{"compound": "CaSnSe2", "space_group": "#166", "method": "r²SCAN", "CBM effective mass [m_e]": 0.27}
{"compound": "CdO", "space_group": "P42/mnm", "method": "a calculation of effective masses (r2SCAN on HSE06's structure, without spin-orbit coupling)", "splitting between the spin-up and spin-down valence band maxima [eV]": 0.00, "average effective mass of the heavier carrier (r2SCAN) [m_e]": 0.61}
{"compound": "TlVOF4", "space_group": "#14", "method": "HSE", "computed VBM–CBM gap [eV]": 3.4}
{"compound": "TiGe2O6", "space_group": "#162", "method": "r2SCAN+rVV10", "mean atomic volume [A^3/atom]": 10}
{"compound": "RbNa2Nb3O9", "space_group": "#26", "method": "r²SCAN", "ε_inf": 4.85}
{"compound": "K2MgMo2O8·2H2O", "space_group": "#2", "measured": "K2Mg(MoO4)2(H2O)2 (triclinic, P-1): density 3.037 g/cm³ (X-ray density, X-ray powder diffraction)", "method": "r2SCAN+rVV10", "calculated density [g/cm^3]": 3.12, "E_compound − E_competing phases [meV atom⁻¹]": -14, "cohesive energy E_c [eV/atom]": 4.82}
{"compound": "Al2GeI2", "space_group": "I-4m2", "system": "temperature: 300, bands: hse06, carriers: holes, doping: 19", "method": "AMSET (r2SCAN's bands fitted to HSE06's, with spin-orbit coupling)", "S (AMSET, p = 10¹⁹ cm⁻³, T = 300 K) [μV K⁻¹]": 492, "maximum p-type power factor at 300 K from AMSET [μW/(cm K²)]": 86.5, "figure of merit zT at 300 K and optimal hole doping, using an assumed value of κ_l": 1.28}
{"compound": "fluorite-type AuGa2", "method": "r²SCAN", "width of the spectral range with hyperbolic behavior [eV]": 0.00, "color coordinate L*": 82, "a*": 0.00, "smallest principal value of ħω_p [eV]": 7.73, "flat-surface solar absorptance [%]": 27, "−ε_1/ε_2 at 633 nm": 0.15}
{"compound": "Cs2Se2O5", "space_group": "#15", "method": "HSE", "computed smallest valence-to-conduction band separation at the same k-point [eV]": 5.02}
{"compound": "AgSn4Sb4P", "space_group": "#166", "method": "a learned potential, which relaxed it where DFT didn't", "MLIP-relaxed volume [A^3/atom]": 25.47, "formation energy (MLIP relaxation, no DFT) [eV/atom]": 0.034, "energy above hull after MLIP-only relaxation [meV atom⁻¹]": 70}
{"compound": "HgSn2S5", "space_group": "#11", "method": "r2SCAN+rVV10", "DOS effective mass of electrons m_de [m_e]": 1.09, "lightest principal electron mass [m_e]": 0.56, "m*_e along the heaviest axis [m_e]": 0.91, "energy separation to the next conduction band at the CBM [eV]": 0.71, "m*_DOS,h [m_e]": 2.06, "hole effective mass in the lightest direction [m_e]": 0.38}
{"compound": "TiSi", "space_group": "Cmcm", "method": "r²SCAN", "net magnetic moment μ [μB/atom]": 0.0}